1. α-Al2O3 [R-3c], As on Al's site, charge -3, spin 1/2, about C1 symmetry, nucleus: O with 3 Al at 1.77 to 1.84 Å, 2.35 Å from the atom with the most spin: HSE06 (remark: this charge is never the stable one) principal ¹⁷O hyperfine value (smallest in size) -83.4 MHz, principal ¹⁷O hyperfine value (middle in size) -83.6 MHz, principal ¹⁷O hyperfine value (largest in size) -129 MHz, core-polarization part of the isotropic ¹⁷O hyperfine coupling 11.1 MHz
2. Cu2O(100) with 5.6 bridging OH per nm² (a model of copper's native oxide), inhibitor layer of butanethiol (bound by BuSH + OH* → C4H9S* + H2O), 1.43 nm² cell: rev-vdW-DF2//r2SCAN+rVV10 (remark: r2SCAN+rVV10 missed its lab check on layers' densities and losses) reaction energy per added molecule (from 0 to 0.7 per nm²) -1.15 eV, reaction energy per added molecule (from 0.7 to 1.4 per nm²) -1.19 eV, reaction energy per added molecule (from 1.4 to 2.1 per nm²) -1.32 eV, reaction energy per added molecule (from 2.1 to 2.8 per nm²) -1.28 eV, reaction energy per added molecule (from 2.8 to 3.5 per nm²) -1.26 eV, reaction energy per added molecule (from 3.5 to 4.2 per nm²) -1.31 eV
3. hydroxylated (101) surface of α-cristobalite SiO2, 4.9 OH nm⁻², all single silanols, reaction O-HfCl3* + H2O → O-HfCl2(OH)* + HCl (co-reactant's ligand exchange; following O-H* + HfCl4 → O-HfCl3* + HCl; the grafted Hf is bonded to one O and one OH of the surface), slab model with a 1.63 nm² lateral cell: HSE06-D3(BJ)//r2SCAN+rVV10 (remark: r2SCAN+rVV10 missed its lab check on barriers) activation barrier (from the adsorbed state) 1.05 eV, transition-state energy (relative to the separated reactants) 0.10 eV, reverse barrier (from the adsorbed products) 0.00 eV, overall barrier (largest rise from any state to a later one, desorption included) 1.28 eV
4. H-covered Si(100)-p(2×1) with all dimers doubly occupied (one H per dimer Si), C atom (in C5H13O2Si; bonded to 3 H and O; one of 2 alike) of the adsorbed product of the step Si-H* + Si(nPr)(OMe)3 → Si-Si(nPr)(OMe)2* + MeOH, adsorption density 0.85 nm⁻²: r2SCAN ΔSCF on r2SCAN+rVV10 geometries (remark: its lab check passed, but had no case like this; the product may have lower forms) core-level C 1s binding energy (from the vacuum level of the adsorbate-free surface, calibrated to one measured line) 290.91 eV
5. fluorinated (-111)-oriented slab of monoclinic HfO2 with 18.3 × 10¹⁴ fluorine atoms per cm², reaction Hf(CO)* + 4 F* → Hf vacancy + HfF4(CO)(g) at a top Hf atom (originally bonded to already come out onto the surface, 6.3 Å from its site, and has 6 F), for a reconstructed variant of the surface, lateral cell area 1.31 nm²: HSE06-D3(BJ)//r2SCAN+rVV10 (remark: not checked against measurements; a state may be metastable; the surface has many rebuilt forms, and lower ones may exist; the surface is metastable, as it has a lower form) desorption energy of the etch product 2.46 eV
6. amorphous InGaZnO4 of low density (5.53 g/cm³), O atom (neighbours Ga at 1.81 Å (which has 4 O), Ga at 1.83 Å (4 O), In at 2.18 Å (6 O)), defect-free, quenched sample 5: r2SCAN ΔSCF (remark: not checked against measurements; a learned potential made the glass) core-level O 1s binding-energy shift (relative to its element's mean in the defect-free film) -0.14 eV
7. amorphous In-Ga-Zn-O (In:Ga:Zn = 4:1:1), Zn atom (neighbours O at 1.94, 1.97, 1.99, 2.18 and 2.34 Å; nearest metal In at 3.12 Å), melt-quench model no. 4, without defects: r2SCAN (remark: not checked against measurements; a learned potential made the glass) initial-state Zn 1s binding-energy shift (relative to its element's mean in the defect-free film) -0.24 eV
8. metal-insulator-metal stack of amorphous HfO2 and amorphous SiO2 with TiN(001) electrodes (oxygen excess of 1.7 nm⁻²), added C atom (bonded to 1 Ti at 1.87 Å and 2 Hf at 2.00 to 2.08 Å; 2.1 Å into the amorphous HfO2 from the electrode's outer plane) at C on O's site (2.1 Å into the amorphous HfO2 from the electrode's outer plane) in a stack: r2SCAN ΔSCF (remark: atoms' shifts narrowly missed their lab check; one small model of the interface; includes a wider rearrangement of the stack; the oxide's binding energies are probably too high) core-level C 1s binding energy (from the Fermi level, calibrated to one measured line) 280.63 eV